Computed values

* SiMe3(NMe2) adsorbed on chlorinated α-Al2O3(0001), with 5.1 terminal Cl and 5.1 bridging OH per nm², coverage 0.73 per nm², intact: r2SCAN+rVV10 closest-contact distance between adsorbate N and surface Cl atoms not bonded to each other 3.21 Å